Calculated properties

Task: estimate the r2SCAN result for CuAu3GaAl [P2_1/m].
Answer: ħω_p (intraband, unscreened) 5.98 eV, lowest unscreened intraband plasma energy over electric-field directions 5.49 eV, lowest-energy plasmon 11.76 eV, plasmonic quality factor −ε1/ε2 at 633 nm 0.90, solar absorptivity of the opaque material 26 % and luminous transmittance of a 10 nm thick film 21 %

Task: estimate the r²SCAN shifted to the HSE06 gap + spin-orbit coupling result for K3TaPoSe3 [R3m].
Answer: ordinary-ray index of refraction at a wavelength of 589 nm 2.49 and refractive index at 589 nm for light polarized along c 2.67